Zr2HfN4 (space group P63/mmc, No. 194) by r2SCAN -> mean atomic volume 13.0 Å3/atom
ZrSrO3 (space group C2/c, No. 15) by r2SCAN -> high-frequency dielectric constant ε∞ (r2SCAN) 3.28
KMn2Cu2AsSe2 (space group P4mm) by r2SCAN -> computed VBM–CBM gap 0.20 eV
Ag2Ga (space group P-3m1), no spin by r²SCAN+rVV10 -> formation energy per atom 0.01 eV/atom